Simulation summary

hexagonal BaAuP (P63/mmc) was studied in r2SCAN+rVV10, where its L* value equals 72, its CIE a* equals -7, its b* coordinate in CIELAB colour space equals 7 and its C* equals 10. orthorhombic CaIrSi2 (Cmcm) was studied in r²SCAN, where its L* value equals 73, its CIE a* equals -1, its b* coordinate in CIELAB colour space equals 4 and its C* equals 5.